DFT results

1. Ag2TeS3 [Cc], Te on Ag's site, site 4a at 0.0 0.28 0.46: r²SCAN with HSE06 band edges (remark: further charges may be stable) transition level above valence band (+3/+1) 0.27 eV, transition level below conduction band (+3/+1) 2.00 eV, transition level above valence band (+1/-1) 1.06 eV, transition level below conduction band (+1/-1) 1.21 eV
2. AuCl [I4₁/amd], sulfur-for-chlorine substitution: HSE06 transition level above valence band (0/-1) 1.07 eV, transition level below conduction band (0/-1) 1.08 eV
3. PrInO₃ perovskite, chlorine-for-oxygen substitution, Wyck. 4c, x/a = 0.45, y/b = 0.25, z/c = 0.62: HSE06 (remark: 4f levels left out) transition level above valence band (+1/0) 4.19 eV, transition level below conduction band (+1/0) 0.01 eV
4. alpha-PbO, lithium interstitial: HSE06 transition level above valence band (+1/0) 1.94 eV, transition level below conduction band (+1/0) 0.02 eV
5. Ca₂SiS₄ [Pnma], silicon monovacancy: r²SCAN with HSE06 band edges (remark: further charges may be stable) transition level above valence band (-3/-4) 3.01 eV, transition level below conduction band (-3/-4) 1.24 eV
6. CuHgSeBr [Pmma], fluorine-for-selenium substitution: DD-RSH-CAM transition level above valence band (+1/0) 0.76 eV, transition level below conduction band (+1/0) 1.79 eV, transition level above valence band (0/-1) 1.69 eV, transition level below conduction band (0/-1) 0.85 eV
7. AcCl₃ [P6₃/m], oxygen-for-chlorine substitution: r²SCAN+rVV10 with HSE06 band edges transition level above valence band (+2/+1) 0.19 eV, transition level below conduction band (+2/+1) 6.18 eV, transition level above valence band (+1/0) 1.43 eV, transition level below conduction band (+1/0) 4.94 eV, transition level above valence band (0/-1) 1.70 eV, transition level below conduction band (0/-1) 4.67 eV
8. NZP-type SrZr₄(PO₄)₆, strontium-on-zirconium antisite, Wyck. 6c, x/a = 0, y/b = 0, z/c = 0.15: r²SCAN with HSE06 band edges (remark: further charges may be stable) transition level above valence band (-1/-2) 2.29 eV, transition level below conduction band (-1/-2) 4.12 eV
9. BaSi₆ON₈ [Imm2], barium monovacancy: r²SCAN with HSE06 band edges transition level above valence band (-1/-2) 1.69 eV, transition level below conduction band (-1/-2) 3.93 eV
10. ZnO, complex of a copper-for-zinc substitution and a sulfur-for-oxygen substitution: r2SCAN (remark: Cu_Zn–S_O can rearrange into a lower defect) transition level above valence band (+2/+1) -1.05 eV, transition level above valence band (+1/0) 0.15 eV
11. 2H-WSe₂, tungsten monovacancy: r2SCAN (remark: at or just beyond a band edge in HSE06) transition level above valence band (+1/0) -0.21 eV
12. ZnGeAsP [Cc], germanium monovacancy: HSE06 (remark: further charges may be stable) transition level above valence band (+2/0) 0.00 eV, transition level below conduction band (+2/0) 1.60 eV, transition level above valence band (0/-2) 1.37 eV, transition level below conduction band (0/-2) 0.24 eV, transition level above valence band (-2/-4) 1.52 eV, transition level below conduction band (-2/-4) 0.09 eV